Calculated properties

At the BEEF-vdW level, Pd$_6$Cd$_3$MgSi$_2$ (R3m) (remark: doubtful: the cell and its end members may not have kept one structure) shows a mixing enthalpy with respect to R-3m Mg$_2$Pd$_3$Si and R-3m Cd$_2$Pd$_3$Si of -4.458 meV atom⁻¹.